Calculations on W at the Σ3 (112) symmetric tilt boundary with a [1-10] tilt axis in fcc iridium (substituting for Ir, 2.76 solute atoms per nm²) with PBEsol + Landauer transport (remark: the same calculation in r2SCAN missed its lab check on pure metals' clean boundaries; the solute hardly binds there; the solute's site lies off the boundary plane; may not be converged) yield a specific resistance added to the clean boundary's of 0.072 fΩ m², a specific resistance of 0.634 fΩ m², a mean electron reflection probability of 56.1 % and a Landauer conductance per area of 0.8842 ×10¹⁵ S/m².